With r2SCAN+rVV10, we obtain for Pbam PbZrO3(001) on F-43m GaAs(110) a work of separation W_sep of 0.760 J m⁻², a minimum interfacial distance of 1.95 angstrom and an interface dipole Δ of -1.75 eV.

With r²SCAN, we obtain for C11b FeAl2 a K0 of 126 GPa.

Calculations on P63/mmc Ru(10-11) on Fm-3m SrO(100) with r2SCAN+rVV10 with HSE06 band edges (remark: this method failed a lab check: a barrier's change between two metals on one substrate) yield an Ec − EF at the interface of 2.23 eV and an EF − Ev at the interface of 2.54 eV.

With r2SCAN+rVV10 with HSE06 band edges, we obtain for P4/nmm AgLaOS(001) on Cm B4C(010) a valence-band edge of AgLaOS above that of B4C of -0.0829 eV and a conduction-band edge of AgLaOS above that of B4C of -1.47 eV.

Calculations on the Hg0.6875Cd0.3125S0.3125Te0.6875/magnesium telluride heterojunction on a (110) Zn0.25Mg0.75Te substrate with HSE06 with spin–orbit coupling yield a conduction-band edge of MgTe above that of Hg0.6875Cd0.3125S0.3125Te0.6875 of 2.19 eV, a valence-band edge of Hg0.6875Cd0.3125S0.3125Te0.6875 above that of MgTe of 0.746 eV, a computed bandgap of Hg0.6875Cd0.3125S0.3125Te0.6875 of 0.0887 eV and a computed bandgap of MgTe of 3.02 eV.

Calculations on lead(111) [Fm-3m] grown on KNdTe2(0001) [R-3m] with r2SCAN+rVV10 yield a minimum interfacial distance of 3.56 angstrom and an interface dipole Δ of 1.42 eV.

Calculations on Cmc21 Cs2Se3(010) on Fm-3m CaS(100) with r2SCAN+rVV10 with HSE06 band edges yield a valence-band edge of Cs2Se3 above that of CaS of 0.664 eV and a conduction-band edge of Cs2Se3 above that of CaS of -1.09 eV.

Calculations on cesium bromide (100) [Pm-3m] grown on magnesium selenide (100) [Fm-3m] with r2SCAN+rVV10 yield a work of separation W_sep of 0.222 J m⁻², a minimum interfacial distance of 2.73 angstrom and an interface dipole Δ of -0.0787 eV.

With r2SCAN+rVV10, we obtain for Ta3Nb in P4/mmm, no. 123 (partner: MgO(001), face: (0 0 1)) a work of adhesion to the MgO(001) surface from r2SCAN with the rVV10 van der Waals correction of 0.86 J m⁻² and a wetting ratio with the (001) surface of MgO calculated using r2SCAN with rVV10 nonlocal correlation of 0.15.

Calculations on strontium titanate (100) [Pm-3m] grown on silicon nitride (10-10) [P31c], fit 2 with r2SCAN+rVV10 yield a work of separation W_sep of 2.19 J m⁻², a minimum interfacial distance of 1.60 angstrom and an interface dipole Δ of -2.67 eV.

Calculations on Fm-3m CsF(110) on P-3m1 ZrSe2(0001) with r2SCAN+rVV10 with HSE06 band edges yield a valence-band edge of CsF above that of ZrSe2 of -1.26 eV and a conduction-band edge of CsF above that of ZrSe2 of 5.24 eV.

Calculations on Sr3BiN(110) [Pm-3m] grown on strontium fluoride (110) [Fm-3m] with r2SCAN+rVV10 yield a work of separation W_sep of 0.706 J m⁻², a minimum interfacial distance of 2.41 angstrom and an interface dipole Δ of 0.663 eV.

Calculations on YRh6Si4 in P-6m2, no. 187 with r²SCAN yield a work of adhesion to MgO(001) (r2SCAN) of 0.50 J m⁻² and a W_adh/(2γ_film) on MgO(001) calculated with r²SCAN of 0.13.

With r2SCAN+rVV10, we obtain for trinickel silicide (110) [Pm-3m] grown on lanthanum oxide (0001) [P-3m1] a minimum interfacial distance of 1.92 angstrom and an interface dipole Δ of 1.52 eV.

With r2SCAN+rVV10 with HSE06 band edges, we obtain for Fm-3m NiSi2(110) on Ama2 Sr2GeSe4(010), fit 2 (remark: this method failed a lab check: a barrier's change between two metals on one substrate) an Ec − EF at the interface of 1.29 eV and an EF − Ev at the interface of 1.34 eV.

With r2SCAN+rVV10 with HSE06 band edges, we obtain for a barium zirconate (110) [Pm-3m]/silica(100) [I-42d] junction a valence-band edge of BaZrO3 above that of SiO2 of 1.85 eV and a conduction-band edge of BaZrO3 above that of SiO2 of -1.30 eV.

With r2SCAN+rVV10, we obtain for nickel antimonide (0001) [P6_3/mmc] grown on digallium pentatelluride (100) [I4/m], fit 2 a minimum interfacial distance of 2.54 angstrom and an interface dipole Δ of -0.933 eV.

Calculations on lanthanum hexaboride (111) [Pm-3m] on barium calcium tungstate (101) [I4/m] with r2SCAN+rVV10 with HSE06 band edges (remark: this method failed a lab check: a barrier's change between two metals on one substrate) yield an Ec − EF at the interface of 0.548 eV and an EF − Ev at the interface of 3.70 eV.

With r2SCAN+rVV10, we obtain for Y4C5(100) [Pbam] grown on tetrairon nitride (100) [Pm-3m] a work of separation W_sep of 2.52 J m⁻², a minimum interfacial distance of 1.99 angstrom and a work function difference (Y4C5 minus Fe4N) of -0.766 eV.

Calculations on In2GeSe in I-42d, no. 122 with r2SCAN+rVV10 yield a net magnetic moment μ of 0.00 μB per atom.

With r2SCAN+rVV10, we obtain for bismuth(0001) [R-3m] grown on scandium(III) selenide (001) [Fddd] (remark: this method failed a lab check: work of separation) a work of separation W_sep of 0.420 J m⁻².

With r2SCAN+rVV10, we obtain for Fm-3m Au(100) on Pnma SrZnO2(101), fit 2 a minimum interfacial distance of 2.32 angstrom and an interface dipole Δ of 1.24 eV.

Calculations on Ir3Si4(100) [Pnma] on SrMg2Bi2(10-11) [P-3m1] with r2SCAN+rVV10 with HSE06 band edges (remark: this method failed a lab check: a barrier's change between two metals on one substrate) yield an Ec − EF at the interface of 0.776 eV.

With r2SCAN+rVV10, we obtain for Fm-3m Al(100) on Cmc21 MoP2(010) a work of separation W_sep of 1.60 J m⁻², a minimum interfacial distance of 2.36 angstrom and a work function difference (Al minus MoP2) of -0.635 eV.

With r2SCAN+rVV10 with HSE06 band edges, we obtain for Ia-3 Sc2O3(100) on Pmc21 AlGaN2(010) [wurtzite (10-10)] a valence-band edge of Sc2O3 above that of AlGaN2 of -1.16 eV and a conduction-band edge of Sc2O3 above that of AlGaN2 of 0.134 eV.

With r2SCAN+rVV10, we obtain for BaAl2Te4(100) [P4/nbm] grown on copper indium diselenide (101) [I-42d] a work of separation W_sep of 0.237 J m⁻², a minimum interfacial distance of 2.95 angstrom and an interface dipole Δ of -0.547 eV.

Calculations on LaMg6Ge2 in C2/m, no. 12 with r²SCAN yield a modulus of rigidity (G) of 29 GPa and an E-modulus of 72 GPa.

Calculations on Cmc21 Zn2PN3(100) on P21/c TaON(100) with r2SCAN+rVV10 with HSE06 band edges yield a valence-band edge of Zn2PN3 above that of TaON of -0.0435 eV and a conduction-band edge of Zn2PN3 above that of TaON of 1.09 eV.

With r2SCAN+rVV10, we obtain for Fm-3m Co2FeGa(100) on P4mm BaTiO3(100), fit 2 (remark: this method failed a lab check: work of separation) a work of separation W_sep of 3.20 J m⁻².

With r2SCAN+rVV10 with HSE06 band edges, we obtain for P-3m1 SnS2(0001) on Pmn21 Cu2ZnSiS4(010) a valence-band edge of SnS2 above that of Cu2ZnSiS4 of -1.43 eV and a conduction-band edge of SnS2 above that of Cu2ZnSiS4 of -1.84 eV.

Calculations on a-B0.8Ba0.2O1.4 on 4H-SiC with r2SCAN with hybrid band edges (remark: a learned potential made the glass; this method failed a lab check: barrier for electrons) yield a conduction band offset (CBO, barrier for electrons) of 2.08 eV.

Calculations on a Gd3BiO3(20-1) [C2/m]/calcium dialuminate (110) [C2/c] junction with r2SCAN+rVV10 with HSE06 band edges (remark: 4f levels left out) yield a valence-band edge of Gd3BiO3 above that of CaAl4O7 of 4.76 eV and a conduction-band edge of Gd3BiO3 above that of CaAl4O7 of -0.501 eV.